Simulation summary

With LAK, we obtain for Al_Hf point defect in a-HfO<sub>2</sub> sandwiched by Pt(111) contacts (in a-HfO<sub>2</sub>, 9.0 Å from the outermost atomic plane of the electrode at interface 2, coordinated by 7 O, 9.9×10¹³ cm⁻²) (remark: one site in one model; the defect moves or rebonds away from this site; run without spin) a defect charge q for the Fermi level at that of the electrode of -1 e, a defect-induced gain in Bader electrons of the electrode of -0.41 and an aluminum Bader charge of 2.58 e.
Calculations on substitutional F at the O site in an amorphous Ta<sub>2</sub>O<sub>5</sub> stack between TiN(001) electrodes with 5.2 extra O/nm² (in a-Ta<sub>2</sub>O<sub>5</sub>, 10.6 Å from the outermost atomic plane of the electrode at interface 1, coordinated by 2 Ta, 8.6×10¹³ cm⁻²) with r2SCAN meta-GGA (remark: one site in one model) yield a defect charge q for the Fermi level at that of the electrode of 1 e, a defect-induced gain in Bader electrons of the electrode of 0.28, a fluorine Bader charge of -0.76 e and a F–Ta bond length, the shortest bond of the F atom of 2.13 angstrom.